First-principles data

## Si(100)-p(2×2) (clean, buckled dimers), surface Si atom (bonded to 3 Si, and to S of the adsorbate; 0.3 Å below the adsorbate-free surface's top heavy atom) beside reacted SOCl2 (split into OS (on Si) and 2 × Cl (on Si)), surface coverage 0.85 nm⁻²
HSE06 ΔSCF on r2SCAN+rVV10 geometries results
remark: its lab check passed, but had no case like this; other products may be lower
Si 2p3/2 XPS binding energy referred to the vacuum level of the surface before adsorption and calibrated to a single measured peak: 104.73 eV
XPS chemical shift of Si 2p3/2 from the substrate component: 0.44 eV

## H3PO4-assisted hydrolysis of the Si–N bond in the SiCN cluster model Si(CH3)(NH2)2-NHSiH3 in aqueous solution, explicit solvation by 3 further H2O, 1 mol dm⁻³ etchant, by an associative mechanism
r2SCAN-D4/SMD//B3LYP-D4 results
remark: this method missed its lab check
ΔG_RC relative to isolated reactants (T = 25 °C): -22.1 kJ mol⁻¹
activation free energy from the separated reactants to the first transition state (Si–O bond formation) at 25 °C: 15.2 kJ mol⁻¹
relative free energy ΔG of the adduct IM1 at 25 °C (separated reactants taken as zero): -15.3 kJ mol⁻¹
ΔG(separated reactants → TS2) at 25 °C with 2 H transfers in TS2: -12.5 kJ mol⁻¹
ΔG(IM2) relative to isolated reactants (adduct, T = 25 °C): -60.2 kJ mol⁻¹
TS3 free energy referenced to the free reactants (H transfer, 25 °C): -30.9 kJ mol⁻¹

## β-Si3N4(0001) covered with NH2 (6.0 nm⁻²) and NH (6.0 nm⁻²), band of the antisymmetric N-H stretch of hydrogen-bonded NH2 bonded to Si (one mode per cell) at the reacting site after the step N-H* + HfCp(NMe2)3 → N-Hf(C5H5)(NMe2)2* + HNMe2, computational cell 1.5 nm² in area
PBEsol results
remark: not checked against measurements; the product may have lower forms; rough, from few k-points
IR intensity per cell summed over both in-plane directions: 380 km/mol

## aluminium nitride, C–H defect pair (C_{N}–H_{i}), charge -1, spin 1/2, about Cs symmetry, nucleus: Al with 3 N at 1.90 to 1.92 Å and 1 C at 1.92 Å, 3.64 Å from the atom with the most spin
DD-PBE0 on HSE06 geometries results
remark: this charge is never the stable one
quadrupole coupling constant C_Q(²⁷Al): -5.37 MHz
net unpaired spin inside the atomic Voronoi polyhedron: 0.066 electrons

## amorphous HfO2 bearing 6.7 OH groups per square nanometer, Cl atom (bonded to Si, and to Hf of the surface) of intact adsorbed SiMe3Cl, surface coverage 0.84 nm⁻²
r2SCAN on r2SCAN+rVV10 geometries results
remark: one small patch, and a learned potential made the glass
ground-state Bader charge of Cl: -0.78 e
Q_Bader of Cl (final state, incl. core-hole charge): -0.02 e
adsorbate Bader electron gain in the core-hole state (overstates charge transfer): 0.09

## aqueous [Pd(C2H8N2)(H2O)2]²⁺ ion, square planar, singlet, ligand bound by 2 amine N; ligand, in any protonation state: ethylenediamine
ωB97M-V/SMD//B3LYP-D4 with 12 explicit outer waters results
remark: a structure keeps a stray imaginary mode
total intrinsic atomic orbital (IAO) charge on the outer waters: 0.41 e

## isolated neutral P–Sb atom pair, lowest electronic state found, unrestricted calculation
scalar-relativistic Hartree-Fock results
remark: the basis may hold a barely bound electron too tightly; unlike r2SCAN's
excess of α over β electrons at an interatomic distance of 0.4 Å: 4

## Si–O bond cleavage by aqueous OH⁻ at SiF2-O in the SiF2O(SiH2O)2 ring (a cluster model of strained SiO2), explicit solvation by 3 further H2O, 1 mol dm⁻³ etchant, by an associative mechanism
ωB97M-V/SMD//B3LYP-D4 results
remark: this method missed its lab check
electronic energy change on forming the reactant complex from the isolated reactants: -33.7 kJ mol⁻¹
ΔE_el(separated reactants → TS1, Si–O formation + H transfer): -31.5 kJ mol⁻¹
electronic energy ΔE of the addition intermediate referenced to the free reactants: -130.6 kJ mol⁻¹
electronic energy of the silicon–oxygen bond cleavage transition state (TS2) referenced to the infinitely separated reactants: -91.1 kJ mol⁻¹
electronic energy of the product complex relative to the isolated reactants: -152.4 kJ mol⁻¹

## amorphous Ga-Zn-O with Ga:Zn = 5:1, Zn atom (neighbours O at 1.92, 1.92, 2.01 and 2.14 Å; H at 1.86 Å; nearest metal Ga at 2.88 Å; 1.86 Å from the defect) at interstitial H (charge 0; as H on metal; nearest metals Zn at 1.9 Å, Ga at 1.9 Å, Ga at 2.2 Å, Ga at 2.9 Å and Zn at 2.9 Å)
LAK on r2SCAN geometries results
remark: a learned potential made the glass; the isotropic part lacks core polarization; this form is never the stable one in HSE06
zinc-67 isotropic hyperfine constant: -22.5 MHz
smallest-magnitude principal component of the zinc-67 hyperfine interaction: -11.5 MHz
⁶⁷Zn hyperfine tensor eigenvalue of second-largest magnitude: -25.9 MHz
principal ⁶⁷Zn hyperfine coupling constant of largest magnitude: -30.2 MHz

## CuCl(110), reaction Cu* + Cl* + NH3(g) → Cu(NH2)* + HCl(g) at a top Cu atom (originally bonded to 3 Cl), 1.60 nm² cell
rev-vdW-DF2//r2SCAN+rVV10 results
remark: not checked against measurements; the whole slab distorted, so it may not be the real surface
reaction energy for uptake of the ligand: 0.69 eV

## Mo(N(CH3)2)3(NH) adsorbed on Mo/N-terminated β-Mo2N(001)
rev-vdW-DF2 results
shortest Mo_ads–Mo_surf distance: 2.88 Å
minimum adsorbate–surface N–Mo distance: 2.00 Å
largest Mo-N bond length inside the adsorbate: 2.23 Å
largest C-N bond length inside the adsorbate: 1.47 Å
d(Mo–C) in the adsorbate: 2.69 Å

## amorphous SiO2 with 4.1 OH per nm², band of the C-C stretch of CH bonded to two C (mixed with the bend of CH bonded to two C; the 2nd highest in wavenumber of 4 such; one mode per cell) at the reacting site after the step O-H* + SiPh(OMe)3 → O-SiPh(OMe)2* + MeOH, 1.5 nm² cell
PBEsol results
remark: not checked against measurements; one small patch, and a learned potential made the glass; the product may have lower forms; rough, from few k-points
IR intensity per cell summed over both in-plane directions: 0.7 km/mol